Calculated properties

Compound; Case; Functional; Remark; Initial-state chemical shift of the Si 2p binding energy with respect to the defect-free host, averaged over 5 atoms located 3.0 Å from the center of the defect [eV]; Initial-state ΔEB(Si 2p), defective minus perfect crystal, for a single atom 3.1 Å from the defect centre (lower signed value of 2 site types there) [eV]; Initial-state ΔEB(Si 2p) w.r.t. perfect crystal (one atom at r = 3.1 Å from defect center, higher-valued of 2 site types at this r) [eV]
sinoite (Si₂N₂O); Al(Si) center, charge state -1; DFT (r2SCAN); "such values missed their lab check; the frozen core may make Si's shifts 10 to 20% too large"; -0.90; -1.01; -0.88